Calculated properties

Task: estimate the DFT (r2SCAN) result for PbK2BrF6 [Fm-3m, #225].
Answer: density of electronic states g(E) within roughly 0.2 eV on either side of the Fermi level 0.879 states/eV per atom

Task: estimate the DFT (r2SCAN) result for TiAl2 [P-3m1].
Answer: density of electronic states g(E) within roughly 0.2 eV on either side of the Fermi level 0.859 states/eV per atom

Q: What does rSCAN give for Ru2TaN3 [P-6m2, #187]?
A: The density of electronic states g(E) within roughly 0.2 eV on either side of the Fermi level is 0.962 states/eV per atom.

Q: What does DFT (PBEsol) give for NbHfN2 [C2/m, #12] (uniaxial strain ∥ [100]: +2.4%, transverse dimensions constant)?
A: The density of electronic states g(E) within roughly 0.2 eV on either side of the Fermi level is 0.348 states/eV per atom.